Calculations on HfCdZnO4 (space group Amm2, orthorhombic) with MACE-MPA-0 (machine-learned potential) yield an ω_max(Γ) of the simulation cell of 708.4 cm^-1. With r²SCAN, we obtain for K4NaAg3O4 (space group I-42m) an ω_max(Γ) of the simulation cell of 336.4 cm^-1. Calculations on SnGe3C4 (space group Amm2, orthorhombic) with GGA-PBEsol yield an ω_max(Γ) of the simulation cell of 788.6 cm^-1 and a formation energy referenced to the P42/mnm phases of GeC and SnC of 47.96 meV atom⁻¹. With GGA-PBEsol, we obtain for Ca2MgN2 (space group Cc) an ω_max(Γ) of the simulation cell of 489.9 cm^-1 and a formation energy referenced to the R-3c phases of Ca3N2 and Mg3N2 of 46.66 meV atom⁻¹. With r²SCAN+D3(BJ), we obtain for Y2S2Se (space group R-3m, rhombohedral) an ω_max(Γ) of the simulation cell of 302.4 cm^-1. Calculations on AlLuBr6 (space group C2, monoclinic) with HSE06+D3 yield an ω_max(Γ) of the simulation cell of 303.5 cm^-1. Calculations on La2Se2Po (space group C2/m, monoclinic) with r²SCAN yield an ω_max(Γ) of the simulation cell of 172.6 cm^-1. With MACE-MPA-0 (machine-learned potential), we obtain for Sn2Ir (space group Fm-3m, cubic) an ω_max(Γ) of the simulation cell of 150.6 cm^-1. With HSE06, we obtain for Ga3Cd3Sb3Se2S (space group Cm, monoclinic) an ω_max(Γ) of the simulation cell of 296.8 cm^-1 and a formation energy referenced to the R3m phases of CdGaSbSe and CdGaSbS of -0.058 meV atom⁻¹. With HSE06, we obtain for AgCNTe (space group Cm, monoclinic) an ω_max(Γ) of the simulation cell of 2265 cm^-1. Calculations on Rh2IrV (space group P4/mmm, tetragonal) with PET-OMAD-S (machine-learned potential) yield an ω_max(Γ) of the simulation cell of 270.5 cm^-1 and a formation energy referenced to the Pm-3m phases of VIr3 and VRh3 of -3.787 meV atom⁻¹. With PET-OMat-S (machine-learned potential), we obtain for PbSeS (space group Pmn21) an ω_max(Γ) of the simulation cell of 363.3 cm^-1. With r²SCAN, we obtain for SiGe5N8 (space group Cc, monoclinic) an ω_max(Γ) of the simulation cell of 950.2 cm^-1 and a formation energy referenced to the P31c phases of Si3N4 and Ge3N4 of 0.439 meV atom⁻¹. Calculations on manganese telluride (space group Cmc21, orthorhombic) (+2.4% uniaxial strain along [100], other dimensions held) with PBE0-1/3 yield an ω_max(Γ) of the simulation cell of 185.7 cm^-1, a maximum atom-resolved spin moment of 4.692 μ_B, a ΔE vs. the undeformed cell of 3.469 meV atom⁻¹ and a σ_uniaxial (tensile > 0) of 1.408 GPa. Experimentally, unstrained MnTe (NiAs type, P63/mmc) has an ordered moment of 5 μB (for Mn). With r²SCAN+D3(BJ)-ATM, we obtain for tetragonal strontium zirconate an ω_max(Γ) of the simulation cell of 813.5 cm^-1. Calculations on GaInZnTe3S (space group P1, triclinic) with HSE06 yield an ω_max(Γ) of the simulation cell of 308.1 cm^-1 and a formation energy referenced to the I-4 phases of ZnInGaTe4 and ZnInGaS4 of 24.29 meV atom⁻¹. With SevenNet-0 (machine-learned potential), we obtain for MgNi3C (space group Pm-3m, cubic) an ω_max(Γ) of the simulation cell of 490.2 cm^-1. Calculations on wurtzite InAs (space group P63mc) with MACE-MPA-0 (machine-learned potential) yield an ω_max(Γ) of the simulation cell of 215.5 cm^-1. Calculations on Ta4AsP3 (space group Cm, monoclinic) with GGA-PBEsol yield an ω_max(Γ) of the simulation cell of 411.8 cm^-1. With PET-OMAD-S (machine-learned potential), we obtain for alpha-tungsten trioxide (space group P4/nmm, tetragonal) (-1.2% biaxial strain in the (100) plane) an ω_max(Γ) of the simulation cell of 1033 cm^-1, a ΔE vs. the undeformed cell of 3.120 meV atom⁻¹ and an average in-plane stress (tensile positive) of -3.082 GPa. With MACE-MPA-0 (machine-learned potential), we obtain for Ni2Pt2SrBa (space group Imm2, orthorhombic) an ω_max(Γ) of the simulation cell of 162.4 cm^-1 and a formation energy referenced to the Imma phases of SrPtNi and BaPtNi of 19.05 meV atom⁻¹. Calculations on Ca3GeO (space group Imma, orthorhombic) with GGA-PBEsol yield an ω_max(Γ) of the simulation cell of 380.8 cm^-1. Calculations on AlSeCl (space group P3m1) with HSE06+D3 yield an ω_max(Γ) of the simulation cell of 577.9 cm^-1. Calculations on SnTi3O8 (space group C222, orthorhombic) with GGA-PBEsol yield an ω_max(Γ) of the simulation cell of 795.5 cm^-1 and a formation energy referenced to the I41/amd phases of TiO2 and SnO2 of 21.81 meV atom⁻¹. Calculations on CeSn3O8 (space group Pm-3m) with MACE-MPA-0 (machine-learned potential) yield an ω_max(Γ) of the simulation cell of 628.8 cm^-1. With r²SCAN, we obtain for MgZnHg4Se4Te2 (space group Cm) an ω_max(Γ) of the simulation cell of 261.6 cm^-1 and a formation energy referenced to the P31m phases of MgZn5Se4Te2 and MgHg5Se4Te2 of -2.313 meV atom⁻¹. Calculations on Ca3Al2GaSi2TaO14 (space group C2, monoclinic) with HSE06 yield an ω_max(Γ) of the simulation cell of 1008 cm^-1 and a formation energy referenced to the P321 phases of Ca3Ga3Si2TaO14 and Ca3Al3Si2TaO14 of 0.459 meV atom⁻¹. With r²SCAN, we obtain for Ta2Zn3O8 (space group Cmce, orthorhombic) an ω_max(Γ) of the simulation cell of 871.6 cm^-1. Calculations on SnMnLi2Se4 (space group I-4, tetragonal) (+3% biaxial strain in the (001) plane, other dimensions held) with HSE06 yield an ω_max(Γ) of the simulation cell of 304.2 cm^-1, a maximum atom-resolved spin moment of 4.570 μ_B, a ΔE vs. the undeformed cell of 9.087 meV atom⁻¹ and an average in-plane stress (tensile positive) of 1.766 GPa. With r²SCAN+D3(BJ), we obtain for AuCuF4 (space group C2/m, monoclinic) an ω_max(Γ) of the simulation cell of 525.5 cm^-1. With GGA-PBEsol, we obtain for RhAsSe (space group Pmn21, orthorhombic) an ω_max(Γ) of the simulation cell of 285.6 cm^-1. With HSE06, we obtain for InTlCaBr4 (space group Cm, monoclinic) an ω_max(Γ) of the simulation cell of 199.7 cm^-1 and a formation energy referenced to the C2/m phases of CaTl2Br4 and CaIn2Br4 of 1.488 meV atom⁻¹.